Calculated properties

Within HSE06 on r2SCAN+rVV10 geometries, a freestanding Hf0.5Zr0.5O2 membrane with (100) faces and 6 cation layers, derived from the polar oIII polymorph (Pca2_1) (polar axis: c, cation order: alternating Hf/Zr planes, cell: 1×2, adsorbates: none) (remark: not checked against measurements; the k-mesh can miss a band edge) is found to have an ionization potential (IP) on the positive-polarization side of 8.12 eV, an ionization potential (IP) of the negative polar face of 8.31 eV, a P+ surface electron affinity of 3.11 eV, an E_vac − E_CBM at the negative polar face of 3.30 eV and a calculated energy band gap (counting any surface states) of 5.0 eV.
Within HSE06 on r2SCAN+rVV10 geometries, a free-standing (100) film of 6 cation layers cut from tetragonal (P42/nmc) HfO2 (indexed on a 3.6 × 3.6 × 5.2 Å cell, bare) (remark: not checked against measurements; the film left that phase as it relaxed, and what it became depends on the search; the k-mesh can miss a band edge) is found to have an ionization energy averaged over both surfaces of 6.68 eV, a mean of the top- and bottom-surface EAs of 1.36 eV and a calculated energy band gap (counting any surface states) of 5.3 eV.
a freestanding (001)-oriented antipolar Pbca ZrO2 thin film with a thickness of 6 cation layers (indexing cell: 10.1 × 5.3 × 5.1 Å, adsorbates: none) was studied in one-shot HSE06 on r2SCAN+rVV10 orbitals and geometries (remark: not checked against measurements; the k-mesh can miss a band edge), where its ionization energy averaged over both surfaces equals 7.73 eV, its mean of the top- and bottom-surface EAs equals 2.66 eV and its calculated energy band gap (counting any surface states) equals 5.1 eV.